We ran LDA on Al3Mn in Pm-3m and found that its density of states within about 0.2 eV of the Fermi level is 0.582 states/eV per atom, its mean Fermi velocity is 3.964 10⁵ m/s, its spin polarisation near the Fermi level is -42.70 % and its largest spin moment on one atom is 1.858 μB. We ran WC on FeCoB2 in Amm2 and found that its density of states within about 0.2 eV of the Fermi level is 0.637 states/eV per atom, its mean Fermi velocity is 2.048 10⁵ m/s, its spin polarisation near the Fermi level is -30.22 % and its largest spin moment on one atom is 0.943 μB. When Al4NPSb2 in R3m (at a pressure of 2 GPa) is calculated with PBEsol, the density of states within about 0.2 eV of the Fermi level is 0.219 states/eV per atom. We ran r²SCAN on TiPt2CoSi4 in Pm (+0.75% [010] uniaxial strain) and found that its density of states within about 0.2 eV of the Fermi level is 0.286 states/eV per atom. When ZrPtSi4 in Amm2 (at a pressure of 12 GPa) is calculated with RPBE, the density of states within about 0.2 eV of the Fermi level is 0.436 states/eV per atom. We ran PBEsol on SrZn2Sb2 in P-3m1 (at a pressure of 6 GPa) (remark: doubtful) and found that its density of states within about 0.2 eV of the Fermi level is 0.043 states/eV per atom. We ran PBE on MnFeCo2Ni4 in Pmm2 (+1% uniaxial strain along [100]) and found that its density of states within about 0.2 eV of the Fermi level is 0.949 states/eV per atom, its spin polarisation near the Fermi level is -31.58 %, its largest spin moment on one atom is 3.078 μB, its energy relative to the unstrained cell is 0.374 meV/atom and its uniaxial stress, positive in tension is 1.469 GPa. We ran LDA on MnFePd6 in P4/mmm and found that its density of states within about 0.2 eV of the Fermi level is 0.765 states/eV per atom, its spin polarisation near the Fermi level is -5.14 % and its largest spin moment on one atom is 3.752 μB.